PBE run on SiGe (space group Pnma), (001) surface, 10.3 Å film, hydrogen-capped finished: surface energy relative to the bulk and H2 molecules = 0.210 J/m²
PBEsol run on diamond-cubic Ge (space group Fd-3m), (001) surface, 10.1 Å film, hydrogen-capped finished: surface energy relative to the bulk and H2 molecules = 0.605 J/m²